## 5-layer stack of MoS2 in AbA BcB AbA BcB CaC stacking, sites lettered from the bottom, anions in capitals
r²SCAN+rVV10 results
remark: not checked against measurements
site-averaged electrostatic potential difference φ_5 − φ_4 (layers indexed bottom to top): -62.5 mV
interlayer charge transfer (electrons moving from layer 4 up to layer 5): 1.78 ×10¹² cm⁻²

## 5-layer stack of WS2 in AbA CaC AbA BaB AcA stacking, sites lettered from the bottom, anions in capitals
r²SCAN+rVV10 results
remark: not checked against measurements
site-averaged electrostatic potential difference φ_5 − φ_4 (layers indexed bottom to top): -60.4 mV
interlayer charge transfer (electrons moving from layer 4 up to layer 5): 1.70 ×10¹² cm⁻²

## a 5-layer stack of BN in Ab Ca Ab Ca Ac stacking, sites lettered from the bottom, anions in capitals
r²SCAN+rVV10 results
remark: not checked against measurements
site-averaged electrostatic potential difference φ_5 − φ_4 (layers indexed bottom to top): -27.0 mV
interlayer charge transfer (electrons moving from layer 4 up to layer 5): 0.14 ×10¹² cm⁻²

## 5-layer MoSe₂ slab with the stacking sequence AbA-CaC-AbA-CaC-AbA, sites lettered from the bottom, anions in capitals
r²SCAN+rVV10 results
remark: not checked against measurements
site-averaged electrostatic potential difference φ_5 − φ_4 (layers indexed bottom to top): -53.9 mV
interlayer charge transfer (electrons moving from layer 4 up to layer 5): 1.58 ×10¹² cm⁻²

## 5-layer stack of WSe2 in AbA BcB CaC BcB CaC stacking, sites lettered from the bottom, anions in capitals
r²SCAN+rVV10 results
remark: not checked against measurements
site-averaged electrostatic potential difference φ_5 − φ_4 (layers indexed bottom to top): -53.7 mV
interlayer charge transfer (electrons moving from layer 4 up to layer 5): 1.52 ×10¹² cm⁻²

## 7-layer stack of H-MoTe2 in AbA BcB CaC AbA BcB CaC AbA stacking, sites lettered from the bottom, anions in capitals
r²SCAN+rVV10 results
remark: not checked against measurements
site-averaged electrostatic potential difference φ_5 − φ_4 (layers indexed bottom to top): -53.5 mV
interlayer charge transfer (electrons moving from layer 4 up to layer 5): 1.58 ×10¹² cm⁻²
site-averaged electrostatic potential difference φ_6 − φ_5 (layers indexed bottom to top): -53.5 mV
interlayer charge transfer (electrons moving from layer 5 up to layer 6): 1.57 ×10¹² cm⁻²
site-averaged electrostatic potential difference φ_7 − φ_6 (layers indexed bottom to top): -57.1 mV
interlayer charge transfer (electrons moving from layer 6 up to layer 7): 1.63 ×10¹² cm⁻²